Q: What does HSE06+D3 give for monoclinic ordered Hf₀.₂₅Zr₀.₇₅Se₃ (Cm) (+1.5% [010] uniaxial strain)?
A: The computed smallest direct gap is 1.529 eV, the energy relative to the unstrained cell is 2.055 meV/atom and the uniaxial stress, positive in tension is 1.819 GPa.

Task: estimate the r2SCAN meta-GGA result for W3MoO12 (I4mm) (+2.4% uniaxial strain along [100], other dimensions held).
Answer: computed smallest direct gap 0.661 eV

Q: What does r2SCANh give for 4H-Ge (+4.5% [11-20]/[1-100] shear strain)?
A: The computed smallest direct gap is 0.464 eV.

Q: What does HSE06+D3 give for monoclinic C₄OS₅ (Pc) (at 4 gigapascals)?
A: The computed smallest direct gap is 2.185 eV and the hole mass (harmonic mean over directions) is 1.272 m_e.

Task: estimate the HSE06 hybrid DFT result for MgLaNO (Pca21).
Answer: computed smallest direct gap 2.573 eV

Q: What does r2SCAN meta-GGA give for tetragonal AuCsSe₂ (P4/mbm) (at 1.5 gigapascals)?
A: The computed smallest direct gap is 1.438 eV.

Task: estimate the HSE06+D3(BJ) result for monoclinic C₅H₄Br₂OS₂ (C2/c).
Answer: computed smallest direct gap 3.673 eV and hole mass (harmonic mean over directions) 1.137 m_e

Q: What does HSE12 give for monoclinic ordered Na₂AuI₂.₅Cl₀.₅ (C2/m)?
A: The computed smallest direct gap is 2.616 eV.

Q: What does DD-RSH-CAM give for monoclinic InCdRbI₄Br₂ (C2) (biaxial ε_∥ = -0.75%, (001) plane)?
A: The computed smallest direct gap is 4.147 eV.

Q: What does DFT-LDA give for trigonal Pt₂SnSSe₅ (P3m1) (biaxial ε_∥ = -2.4%, (0001) plane)?
A: The computed smallest direct gap is 0.952 eV.

Q: What does HSE06 hybrid DFT give for tetragonal BiGa₂Ir₄Nb₄Sb (I-4)?
A: The computed smallest direct gap is 1.036 eV and the hole mass (harmonic mean over directions) is 0.458 m_e.

Task: estimate the DFT (PBEsol) result for trigonal Cd₃Pb₃S₂Se₄ (P-3m1) (remark: doubtful: the gap is so narrow that the bands may be crossed or inverted).
Answer: computed smallest direct gap 0.452 eV

Q: What does DD-r2SCANH give for 4H-SiC?
A: The computed smallest direct gap is 4.689 eV.
When SiC (cubic, F-43m) is measured, the smallest direct gap is 6.0 eV (300 K).

Q: What does DD-r2SCANH give for trigonal Ag₂BaC₂O₆ (P-3) (lattice parameters set to PbAg₂C₂O₆ values)?
A: The computed smallest direct gap is 6.221 eV.

Q: What does HSEsol give for monoclinic ordered AgInS₀.₅Te₁.₅ (C2)?
A: The computed smallest direct gap is 0.950 eV.

Task: estimate the DFT-LDA result for tetragonal SeO₂ (P4₂/mbc) (-3.6% [100] uniaxial strain).
Answer: computed smallest direct gap 3.545 eV